DFT results

| Crystal | System | Functional | Remark | Result |
|---|---|---|---|---|
| H scission step SiH3OC(CH3)(CHC(CH3)(O))* → SiH2OC(CH3)(CHC(CH3)(O))* + H* on the (211) facet of Rh | - | rev-vdW-DF2 | not checked against measurements; a lower, chelated state may have been missed | energy change of the surface reaction, each species adsorbed on its own -1.91 eV |
| *Si2Cl6 → *SiCl2SiCl3 + *Cl on the Co/Si-terminated CoSi(100) facet | - | rev-vdW-DF2 | not checked against measurements; an adsorbate has partly split | energy change of the surface reaction, each species adsorbed on its own -0.89 eV |
| the reaction Si2H6* + Cl* → SiH3SiH2* + HCl* on Ru/Si-terminated CsCl-type RuSi(110) | - | rev-vdW-DF2 | not checked against measurements; an adsorbate has partly split; a bond is so stretched that an adsorbate may be little more than its pieces | energy change of the surface reaction, each species adsorbed on its own 0.86 eV |
| dissociation of adsorbed CH3CH2CH2CH2 into adsorbed CH3CH2CHCH2 and H on Ru(0001) | - | optB88-vdW//rev-vdW-DF2 | not checked against measurements | energy change of the surface reaction, each species adsorbed on its own -0.43 eV |
| bare (100) face of TiN | reaction SiH3(NSi2H6) → SiH2(NSi2H6)* + H*, lateral cell area: 1.16 nm² | rev-vdW-DF2//r2SCAN+rVV10 | not checked against measurements | ΔE_r for forming the adsorbed products from the non-interacting reactants -0.83 eV |
| reaction Zr(MeCp)* → Zr(cyclo[C(CH2)CHCHCHCH])* + H* on Si-terminated ZrSi2(021) (axes c < a < b) | - | optB88-vdW//rev-vdW-DF2 | this method puts whole depositions too far uphill | energy change of the surface reaction, each species adsorbed on its own -0.06 eV |
| amorphous Al2O3 surface with an OH density of 7.2 nm⁻² | reaction MoCl5 → MoCl4* + Cl* at a full inhibitor layer of phenol (bound by phenol + OH* → C6H5O* + H2O; 3.6 per nm²), less one molecule per cell,, lateral cell area: 1.11 nm² | r2SCAN+rVV10 | not checked against measurements; one patch of a glass that a learned potential made; the slab has a lower form | ΔE_r for forming the adsorbed products from the non-interacting reactants -0.42 eV |
| H-capped germanium (100)-(2×1) surface, one H on each atom of the dimers | reaction Ge-H* + SnCl4 → Ge-Cl* + SnHCl3, lateral cell area: 1.28 nm² | rev-vdW-DF2//r2SCAN+rVV10 | not checked against measurements | ΔE_r for forming the adsorbed products from the non-interacting reactants -0.41 eV; overall reaction energy, separated reactants to separated products -0.13 eV; product desorption energy 0.28 eV |
| the reaction acac* + NH3* → Hacac* + NH2* on Ni(111) | Hacac: acetylacetone (enol), acac: acetylacetonate | optB88-vdW//rev-vdW-DF2 | not checked against measurements | energy change of the surface reaction, each species adsorbed on its own 0.51 eV |
| dissociation of adsorbed Mo(NH)F3 into adsorbed MoNF3 and H on Mo/N-terminated β-Mo2N(001) | - | RPBE//rev-vdW-DF2 | this method puts whole depositions too far uphill | energy change of the surface reaction, each species adsorbed on its own 0.03 eV |
| reaction TiCpCl2* + AlH3Cl* → TiHCpCl2* + AlH2Cl* on Al-terminated γ-TiAl(110) | - | optB88-vdW//rev-vdW-DF2 | this method puts whole depositions too far uphill; a bond is so stretched that an adsorbate may be little more than its pieces | energy change of the surface reaction, each species adsorbed on its own -0.01 eV |
| bare AlN(10-10) surface | reaction In (adatom) + Al (top layer) → In (top layer) + Al (adatom) (an adatom's exchange into the top layer), 1.23 nm² slab cell | HSE06-D3(BJ)//r2SCAN+rVV10 | not checked against measurements | reaction energy 2.28 eV |
| *CH3N → *CH3 + *N on the Al/Ir-terminated IrAl(110) facet | - | optB88-vdW//rev-vdW-DF2 | not checked against measurements | energy change of the surface reaction, each species adsorbed on its own 0.58 eV |
| surface reaction Co(CO)3(NO)(ad) → Co(CO)2(NO)(ad) + CO(ad) on Si-terminated CoSi2(111) after deposition of 16.1 Si atoms/nm² | simulation cell of 1.12 nm² in the surface plane | optB88-vdW//rev-vdW-DF2 | this method puts whole depositions too far uphill | energy change of the surface reaction, each species adsorbed on its own 0.62 eV |
| hydroxylated wurtzite ZnO(0001) surface with a bridging OH density of 5.6 nm⁻² | reaction O-ZnEt* + O3 → O-Zn(OOOEt)* (oxidant's insertion; following O-H* + ZnEt2 → O-ZnEt* + C2H6; the grafted Zn is bonded to one O and one OH of the surface), 1.08 nm² slab cell | rev-vdW-DF2//r2SCAN+rVV10 | not checked against measurements; the polar slab has an unscreened field | reaction energy from separated reactants to product -2.83 eV |
| the reaction C2H6* → C2H5* + H* on Mo(111) | - | RPBE//rev-vdW-DF2 | not checked against measurements | energy change of the surface reaction, each species adsorbed on its own 0.02 eV |
| bare W(110) | reaction Mo(C6H6)2 → Mo(C6H6)* + C6H6*, 1.13 nm² cell | r2SCAN+rVV10 | not checked against measurements; a structure isn't fully relaxed | ΔE_r for forming the adsorbed products from the non-interacting reactants -5.50 eV |
| β-Si3N4 (0001) surface with NH2 and NH densities of 6.0 and 6.0 nm⁻², respectively | reaction Hf-N-H* + SiH2Cl2 → Hf-N-SiH2Cl* + HCl (next cycle's ligand exchange; following N-H* + HfCl4 → N-HfCl3* + HCl and then N-HfCl3* + NH3 → N-HfCl2(NH2)* + HCl and then N-HfCl2(NH2)* + NH3 → N-HfCl(NH2)2* + HCl and then N-HfCl(NH2)2* + NH3 → N-Hf(NH2)3* + HCl; the grafted Hf is bonded to one N and two NH2 of the surface), 1.50 nm² slab cell | ωB97M-V//r2SCAN+rVV10 | not checked against measurements; other bonds change too | reaction energy ΔE, separated reactants → separated products -0.26 eV; ΔE_rxn from the separated reactants to the adsorbed products, prior to desorption -1.16 eV; E_des of the gaseous product 0.91 eV |
| H/Si0.5Ge0.5(100)-(2×1) (two H per dimer, one on each atom) | reaction Si-H* + HfCl4 → Si-Cl* + HfHCl3, lateral cell area: 1.22 nm² | r2SCAN+rVV10 | not checked against measurements; one random arrangement of the alloy | ΔE_r for forming the adsorbed products from the non-interacting reactants 0.52 eV; overall reaction energy, separated reactants to separated products 1.18 eV; product desorption energy 0.66 eV |
| disordered RuO2 layer on Ru(0001), with 3.8 OH per nm² (a model of ruthenium's native oxide) | reaction Hacac → acac* + H* (by O-H scission; Hacac = acetylacetone (enol)), 1.57 nm² cell | RPBE//r2SCAN+rVV10 | not checked against measurements; its electronic state is in doubt; one patch of a glass that a learned potential made | ΔE_r for forming the adsorbed products from the non-interacting reactants 0.99 eV |
| otherwise H-covered Si(001)-2×1, strained by +3.0% in its plane | reaction Cl* + H* → HCl(g) (recombinative desorption) at neighbouring atoms of two dimers in one row (Si-Cl and Si-H), 2.51 nm² cell | rev-vdW-DF2//r2SCAN+rVV10 | not checked against measurements | ΔE to the non-interacting products (reaction energy) 3.05 eV; E_rxn, adsorbed final state, no desorption 2.84 eV; E_des of the gaseous product 0.21 eV |
| the reaction CH3C(C)CH2* → CH2CC* + CH3* on Al-terminated RuAl(100) | - | r2SCAN+rVV10//rev-vdW-DF2 | not checked against measurements | energy change of the surface reaction, each species adsorbed on its own 0.48 eV |
| dissociation of adsorbed SiF2CH3 into adsorbed SiFCH3 and F on Ir(111) | - | r2SCAN+rVV10//rev-vdW-DF2 | not checked against measurements | energy change of the surface reaction, each species adsorbed on its own 1.05 eV |
| amorphous SiO2 with 4.1 OH per nm² | reaction O-[C5H13O2Si]* + Mo(NtBu)2(NMe2)2 → O-Mo(NtBu)2(NMe2)* + [C5H13O2Si]NMe2 (Mo(NtBu)2(NMe2)2 = bis(tert-butylimido)bis(dimethylamido)molybdenum) at a full inhibitor layer of trimethoxy(propyl)silane (bound by Si(nPr)(OMe)3 + H* → SiC5H13O2* + CH4O; 2.8 per nm²), less one molecule per cell,, 1.45 nm² cell | optB88-vdW//r2SCAN+rVV10 | not checked against measurements; one patch of a glass that a learned potential made; the separated products may be too high; the slab has a lower form | overall reaction energy, separated reactants to separated products 0.58 eV |